First-principles data

[r2SCAN+rVV10] Na2Hf(OH)6 (R-3), orbitals: H Hf Na O: O p contribution to the monolayer valence band maximum = 98 %, proportion of hydrogen s states at the bottom of the conduction band of a free-standing single layer = 24 %, proportion of hafnium s states at the bottom of the conduction band of a free-standing single layer = 2 %, contribution of hafnium d orbitals to the bottom of the conduction band of an isolated single layer = 0.0 %, proportion of sodium s states at the bottom of the conduction band of a free-standing single layer = 26 %, proportion of oxygen s states at the bottom of the conduction band of a free-standing single layer = 15 %
[r2SCAN+rVV10] GaAsO3 (#148), orbitals: As Ga O: O p contribution to the monolayer valence band maximum = 63 %, proportion of arsenic s states at the bottom of the conduction band of a free-standing single layer = 0.0 %, relative As-p weight at the conduction band edge of the isolated layer = 52 %, proportion of gallium s states at the bottom of the conduction band of a free-standing single layer = 23 %, relative Ga-p weight at the conduction band edge of the isolated layer = 0.0 %, proportion of oxygen s states at the bottom of the conduction band of a free-standing single layer = 9 %